Task: estimate the r2SCAN+rVV10 result for rhombohedral Ca4MgTe5 [R-3m].
Answer: gap slope with pressure -60.3 meV/GPa, calculated gap slope with log volume 2.61 eV, calculated least direct gap slope with log volume 1.08 eV and hydrostatic bulk modulus 43.3 GPa

Task: estimate the DFT (r2SCAN) result for hexagonal Ca3AuIn3Si2 [P-62m].
Answer: absorption of a small sphere in water (400 to 700 nm) 13 μm²/μm³ and absorption of a small sphere in water (700 to 1350 nm) 3.0 μm²/μm³

Q: What does DFT (r2SCAN) give for orthorhombic Gd2GeO5 [Pnma]?
A: The net magnetic moment is 0.4 μB/atom.

Task: estimate the r2SCAN+rVV10 result for orthorhombic Na3CaEu2BiSb2 [Amm2].
Answer: distance to the next valence band of its spin 0.02 eV

Q: What does r2SCAN+U give for NbVMoO6 [C2/c]?
A: The mean Bader charge (Nb) is 2.82 e, the mean Bader charge (V) is 1.97 e, the mean Bader charge (Mo) is 2.43 e and the mean Bader charge (O) is -1.20 e.

Q: What does DFT (r2SCAN) give for CsZnPO4 [Pna21]?
A: The gap slope with pressure is 77.6 meV/GPa, the calculated gap slope with log volume is -3.60 eV, the calculated least direct gap slope with log volume is -3.60 eV and the hydrostatic bulk modulus is 46.4 GPa.

Task: estimate the DFT (r2SCAN) result for La2Ni5Ir5 [Pmmm].
Answer: reflectance (450 nm) 63 %, reflectance (550 nm) 65 %, reflectance (633 nm) 66 % and reflectance (650 nm) 66 %

Task: estimate the r2SCAN+U result for monoclinic BaWF6 [C2/m].
Answer: sizes of spin moments (with spin-orbit coupling, W) 0.90 μB and net spin moment (with spin-orbit coupling) 1.96 μB per formula unit

Q: What does DFT (r2SCAN) give for orthorhombic Pt2TiIn [Pmmn]?
A: The states at the Fermi level is 0.66 per eV per atom.

Q: What does DFT (r2SCAN) give for tetragonal La2Au4ZnSi3 [P-4m2]?
A: The states at the Fermi level is 0.36 per eV per atom.

Q: What does DFT (r2SCAN) give for tetragonal La2Pd4Sn3Si [P-4m2]?
A: The bulk modulus is 105 GPa.

Task: estimate the r2SCAN shifted to the HSE06 gap result for triclinic CsSbO(OH)4 [P-1].
Answer: refractive index at 589 nm (at 18° from a) 1.63, refractive index at 589 nm (nearly perpendicular to the ac plane) 1.64 and refractive index at 589 nm (at 8° from c) 1.65